Computed values

- Sc4Ag3Au [P4/mmm]: DFT-r2SCAN unscreened free-electron (Drude) plasma energy 5.19 eV, unscreened plasma energy (minimum over polarisation directions) 4.99 eV, lowest plasmon frequency 11.12 eV, plasmonic figure of merit −ε′/ε″ at 633 nm 0.40, solar absorptance at zero transmittance 41 %, visible light transmission (VLT) through a 10 nm film 55 %
- AlCuPdPt [No. 47]: DFT-r2SCAN imaginary part of the interband dielectric function at 3 eV 11, imaginary part of the interband dielectric function at 5 eV 5.2
- GaSnSr [No. 194]: DFT-r2SCAN Sr-4d N(EF) per eV per Sr atom 0.19, Ga-4s N(EF) per eV per Ga atom 0.059, Ga-4p N(EF) per eV per Ga atom 0.11, Sn-5s N(EF) per eV per Sn atom 0.011, Sn-5p N(EF) per eV per Sn atom 0.11
- Ni₃ScZn₉ [No. 12]: DFT-r2SCAN perceptual lightness L* 79, a* 2, color parameter b* 0.00, colour coordinate C* (CIELAB) 2
- CoGdIn₅ [No. 123]: DFT-r2SCAN indium 5s occupation number per atom 1.1, DOS-weighted average of E − EF over occupied In 5s states -5.80 eV, indium 5p occupation number per atom 2.0, DOS-weighted average of E − EF over occupied In 5p states -3.33 eV
- InSn4 [Cmmm]: DFT-r2SCAN g(EF) 0.48 per eV per atom
- FeMgMnO₄ [No. 91]: r²SCAN+U effective density of states at the valence band edge at room temperature 6.4e+20 cm⁻³, splitting between the top valence band and the next same-spin band 0.00 eV, ΔE to VB top of opposite spin 1.07 eV
- CaMg₈Rh₄ [No. 139]: DFT-r2SCAN wavelength of the reflectance dip 420 nm, reflectance at the dip minimum 44 %